1. ZnAl2VO6 (C2/c): r2SCAN+U quadrupole coupling size (Al) 4.85 MHz, highest NQR line (Al) 1.31 MHz, field gradient Vzz (V) -3.34 ×10²¹ V/m², field gradient's asymmetry (V) 0.34, quadrupole coupling size (V) 4.20 MHz, highest NQR line (V) 0.890 MHz
2. Hf<sub>2</sub>ZrPd<sub>2</sub> (P4/mbm, tetragonal): r2SCAN resistivity times mean free path along worst axis 25.8 ×10⁻¹⁶ Ω m²
3. Mo<sub>2</sub>NiPt (Pmmn, orthorhombic): r2SCAN plasma frequency 4.83 eV, rms Fermi velocity 3.97 ×10⁵ m/s, resistivity times mean free path 9.29 ×10⁻¹⁶ Ω m², lowest plasma frequency 3.35 eV, highest plasma frequency 6.13 eV, resistivity times mean free path along best axis 6.68 ×10⁻¹⁶ Ω m²
4. Sc<sub>4</sub>IrPt<sub>2</sub> (R-3m, rhombohedral): r2SCAN interband ε2 (3 eV) 7.9, interband ε2 (5 eV) 11